Simulation summary

Q: What does SevenNet-0 (machine-learned potential) give for orthorhombic Ti2RuIrO8 (space group Cmm2, No. 35) (-3% axial strain along [010] at fixed cross-section)?
A: The E_strained − E_unstrained is 13.20 meV atom⁻¹ and the σ (uniaxial, tension positive) is -13.32 GPa.

Task: estimate the PET-MAD-S 1.6 (machine-learned potential) result for trigonal Pb3HfZrTiO9 (space group P3m1, No. 156) ((0001)-plane biaxial strain: +2%, cell clamped out of plane).
Answer: E_strained − E_unstrained 11.49 meV atom⁻¹ and average of the two in-plane principal stresses (tension taken as positive) 6.350 GPa

Task: estimate the PET-OMAD-S (machine-learned potential) result for antifluorite Li2Te (space group Fm-3m) (-3% uniaxial strain along [001]).
Answer: E_strained − E_unstrained 2.035 meV atom⁻¹ and σ (uniaxial, tension positive) -1.016 GPa

Q: What does GFN1-xTB (tight binding) give for monoclinic In4GaAlN6 (space group Cm, No. 8) (+2% axial strain along [001] at fixed cross-section)?
A: The E_strained − E_unstrained is 2.356 meV atom⁻¹ and the σ (uniaxial, tension positive) is 2.370 GPa.